{"formula": "single Li atom on freestanding pristine monolayer WSe2 in the 1H phase", "case": "at its adsorption site", "xc": "r²SCAN+rVV10", "remark": "the spin state depends on the k-mesh", "Hirshfeld atomic spin moment, Li [μ_B]": 0.00, "net magnetic moment (spin) [μ_B]": 1}
{"formula": "one Li atom on free-standing monolayer 1H-MoSe2 with two neighbouring empty Se columns", "case": "at the transition state for passing through", "xc": "r²SCAN+rVV10", "remark": "the spin state depends on the k-mesh", "Hirshfeld atomic spin moment, Li [μ_B]": 0.13, "net magnetic moment (spin) [μ_B]": 3}
{"formula": "one Li atom on free-standing pristine monolayer 1H-MoS2", "case": "where it lands", "xc": "r²SCAN+rVV10", "remark": "the spin state depends on the k-mesh", "Hirshfeld atomic spin moment, Li [μ_B]": 0.00, "net magnetic moment (spin) [μ_B]": 1}
{"formula": "single Li atom on unsupported 1H-phase WS2 monolayer with one substitutional O at an upper-face S site", "case": "as adsorbed, bottom-side approach", "xc": "r²SCAN+rVV10", "remark": "the spin state depends on the k-mesh", "Hirshfeld atomic spin moment, Li [μ_B]": 0.00, "net magnetic moment (spin) [μ_B]": 1}